Computed values

When TlSe-type thallium indium disulfide is calculated with DFT-PBEsol, the electron effective mass is 0.37 electron masses.

We ran rev-vdW-DF2 on GeBi2Te4 (R-3m) (-1% biaxial strain in the (0001) plane) (remark: doubtful) and found that its electron effective mass is 0.12 electron masses.

When GaAlBN3 (P3m1) (at 4.5 GPa) is calculated with GLLB-SC, the electron effective mass is 0.37 electron masses.

When normal spinel magnesium orthotitanate (Fd-3m) is calculated with DFT-PBE (remark: doubtful), the electron effective mass is 2.79 electron masses.